First-principles data

Within DFT (PBEsol), Sb_Al[0] in AlHf2Pt2Sb [Fdd2] (24-atom cell, from the pure elements) is found to have a defect formation energy of 1.81 eV. H_i[0] in C2Ge3 [Imm2] (30-atom cell, Ge-rich) was studied in r2SCAN+D3(BJ)-ATM+SOC (remark: doubtful: it includes the strain energy of another functional's geometry), where its defect formation energy equals 1.43 eV. A neutral Hf vacancy in HfZrV4 [F-43m] (24-atom cell, from the pure elements) was studied in r2SCAN+SOC, where its defect formation energy equals 2.94 eV. Within hybrid DFT (HSE06), Vac_Sb[0] (site 3 of 5) in AsIn6Sb5 [C2] (36-atom cell, from the pure elements) (remark: doubtful: it includes the strain energy of another functional's geometry) is found to have a defect formation energy of 2.63 eV. Within DFT (r2SCAN), Vac_F[0] (site 1 of 3) in F6FeMgSn [C2] (27-atom cell, from the pure elements) is found to have a defect formation energy of 5.22 eV. Within BEEF-vdW, Vac_Ni[0] (10-fold site) in Cu6LaNi6 [C2/m] (26-atom cell, from the pure elements) (remark: doubtful: it includes the strain energy of another functional's geometry) is found to have a defect formation energy of 0.99 eV. Within r2SCAN+rVV10, Vac_O[0] (site 1 of 3) in MnNaO6Si2 clinopyroxene (40-atom cell, from the pure elements) is found to have a defect formation energy of 5.56 eV. Within PET-OMat-S (machine-learned potential), Ni_As[0] (site 2 of 3) in As4Ca2NiPd3 [P-4m2] (30-atom cell, from the pure elements) is found to have a defect formation energy of 0.70 eV. Within MACE-MPA-0 (machine-learned potential), Vac_Ni[0] (site 4 of 4) in Ni9Sb2Ti [P4/mmm] (48-atom cell, from the pure elements) is found to have a defect formation energy of 1.22 eV. Vac_Se[0] in CdSeTe2Zn2 [C222] (24-atom cell, from the pure elements) was studied in DFT (r2SCAN), where its defect formation energy equals 3.69 eV. A neutral S-on-Te antisite (site 3 of 3) in Mo4S3Se2Te3 [Pm] (24-atom cell, from the pure elements) was studied in TM (remark: doubtful: it includes the strain energy of another functional's geometry), where its defect formation energy equals -0.78 eV. Vac_Cs[0] in Br6CoCs2Sc [P-3m1] (30-atom cell, from the pure elements) was studied in AM05 (remark: doubtful: it includes the strain energy of another functional's geometry), where its defect formation energy equals 2.66 eV.